Calculated properties

- La6AgIn (space group No. 139): r2SCAN plasma frequency 2.87 eV, rms Fermi velocity 3.18 ×10⁵ m/s, resistivity times mean free path 20.3 ×10⁻¹⁶ Ω m², lowest plasma frequency 2.74 eV, highest plasma frequency 2.93 eV, resistivity times mean free path along best axis 18.6 ×10⁻¹⁶ Ω m²
- CdZnO2 (space group No. 115): r²SCAN shifted to the HSE06 gap calculated onset above band gap 0.00 eV, onset of direct absorption at 10 per μm 1.98 eV, direct absorption at 589 nm 11 per μm, efficiency of an ideal solar cell 0.5 μm thick by direct absorption 32.3 %
- KBa2P5 (space group Cmc21): r²SCAN+rVV10 hole mass (along a) 0.52 m_e, hole mass (along b) 0.55 m_e, hole mass (along c) 4.2 m_e
- K3NaPb2O6 (space group No. 12): r²SCAN shifted to the HSE06 gap onset of direct absorption at 1 per μm 2.97 eV, calculated onset above band gap 0.33 eV, onset of direct absorption at 10 per μm 3.40 eV, direct absorption at 589 nm 0.00 per μm, efficiency of an ideal solar cell 0.5 μm thick by direct absorption 4.9 %
- Sr2LaSbO6 (space group No. 148): r2SCAN hole mass (in the ab plane) 3.4 m_e, hole mass (along c) 3.5 m_e
- (NH4)2CrF6 (space group No. 164): r²SCAN+U+rVV10 site moments (Cr) 1.63 μB
- NbV8Al2 (space group No. 12): r2SCAN elastic constant (C44) 68.1 GPa, elastic constant (C55) 65.9 GPa, elastic constant (C66) 55.4 GPa, elastic constant (C15) -0.9 GPa, elastic constant (C25) -16.0 GPa, elastic constant (C35) 11.7 GPa
- Ca5As3F (space group No. 140): HSE06 calculated band gap 1.51 eV